| crystal | space group | theory | ΔH_f [eV per atom] |
|---|---|---|---|
| MoGeC2 | #160 | r2SCAN | 0.54 |
| Ga2Au | #225 | PBE+D3(BJ) | -0.21 |